DFT results

Q: What does DFT (PBEsol) give for CuAg2Al3O6 (C2/m)?
A: The low-frequency dielectric constant is 10.3.

Task: estimate the DFT (PBEsol) result for Mg₂GeSiN₄ (I4̄, no. 82).
Answer: average electron effective mass 0.35 m₀

Task: estimate the DFT (PBEsol) result for Ga₃AlAsSb₃ (Pmm2, no. 25) (biaxially strained by +2.4% in the (100) plane, cell otherwise fixed).
Answer: lowest zone-center optical phonon frequency (negative if imaginary) 53.59 cm^-1

Task: estimate the SevenNet-0 (machine-learned potential) result for intermetallic Ti₄PtAg (Cmmm, no. 65).
Answer: formation energy -0.40 eV atom⁻¹

Task: estimate the GAM result for the cesium tantalum fluoride CsTaF₃ (Pm3̄m, no. 221) (keeping the CsVF₃ lattice) (remark: doubtful: the cells may be in different spin or electronic states, so their differences needn't come from the stated change).
Answer: ω_max(Γ) of the simulation cell 403.2 cm^-1

Q: What does DFT (PBEsol) give for the strontium palladium silicide SrPdSi (P6₃/mmc, no. 194)?
A: The compression modulus is 72 GPa.

Task: estimate the WC result for the barium lutetium silver selenide BaLuAgSe₃ (Cmcm, no. 63).
Answer: orientationally averaged effective hole mass (harmonic average) 0.368 m₀

Task: estimate the r2SCAN meta-GGA result for rhombohedral nickel trifluoride (R3̄c, no. 167).
Answer: volume 10.6 Å3/atom

Task: estimate the DFT (PBEsol) result for Rb2PdH6 (Fm-3m) (+0.8% uniaxial strain along [110]) (remark: without LO-TO splitting).
Answer: highest phonon wavenumber at q = 0 (without LO–TO splitting) 1950 cm^-1

Q: What does rVV10 give for TiZrGeSe6 (R3)?
A: The formation energy is -0.77 eV atom⁻¹.

Task: estimate the HSE06 hybrid DFT result for the europium platinum silver germanide EuPtAgGe₂ (I4̄m2, no. 119) (remark: not the ground state).
Answer: volume 20.2 Å3/atom

Q: What does HSE06 hybrid DFT give for intermetallic MoAu₃ (P6₃/mmc, no. 194) (keeping the MoIr₃ lattice)?
A: The near-Fermi-level density of states (DOS, window half-width ≈ 0.2 eV) is 0.498 states/eV per atom.

Task: estimate the optPBE-vdW result for intermetallic LaYPtPd (Amm2, no. 38).
Answer: near-Fermi-level density of states (DOS, window half-width ≈ 0.2 eV) 0.711 states/eV per atom and average electron speed at the Fermi level 4.593 10⁵ m/s

Q: What does PET-OMAD-S (machine-learned potential) give for intermetallic Zr₂NbMo₃ (R3̄m, no. 166)?
A: The polycrystalline shear modulus in the Voigt-Reuss-Hill approximation is 38.24 GPa, the E_VRH is 106.5 GPa, the C11 is 221.4 GPa, the C12 is 142.2 GPa, the C13 is 134.0 GPa and the C33 is 221.8 GPa.

Q: What does HSE06 hybrid DFT give for the cesium rubidium calcium bromide CsRbCaBr₄ (I4mm, no. 107)?
A: The calculated min. direct gap is 5.537 eV.

Task: estimate the DFT (PBEsol) result for BaSrLaRuO6 (R3) (+1.5% uniaxial strain along [11-20]) (remark: not the ground state).
Answer: net spin moment 0.30 Bohr magnetons per atom

Task: estimate the HSE06 hybrid DFT result for Cd₅ZnSeS₃Te₂ (Cm, no. 8) (-2% equibiaxial strain in (010)).
Answer: calculated band-gap energy 1.56 eV

Task: estimate the DFT-LDA result for intermetallic NbZrAg (I4mm, no. 107) (keeping the HfZrAg lattice).
Answer: near-Fermi-level density of states (DOS, window half-width ≈ 0.2 eV) 1.351 states/eV per atom and average electron speed at the Fermi level 2.630 10⁵ m/s

Q: What does r2SCAN meta-GGA give for AgPd2Sn (P4/mmm)?
A: The near-Fermi-level density of states (DOS, window half-width ≈ 0.4 eV) is 0.420 states/eV per atom.

Q: What does optB88-vdW give for the francium nickel hydride FrNiH (Cmcm, no. 63)?
A: The formation energy is 0.03 eV atom⁻¹.

Task: estimate the r²SCAN-L result for L21 HfPd₂Sn.
Answer: near-Fermi-level density of states (DOS, window half-width ≈ 0.2 eV) 0.397 states/eV per atom and average electron speed at the Fermi level 5.285 10⁵ m/s

Q: What does DFT (PBEsol) give for cadmium silicon phosphide chalcopyrite (+3.6% [110] uniaxial strain, lateral dimensions fixed)?
A: The lowest zone-center optical phonon frequency (negative if imaginary) is 65.54 cm^-1.

Task: estimate the DFT (PBEsol) result for Ca₃Zn₃BiAs₂H₃ (R3, no. 146).
Answer: compression modulus 54 GPa

Task: estimate the r2SCAN meta-GGA result for CaMgSe2 (R3m).
Answer: volume 23.4 Å3/atom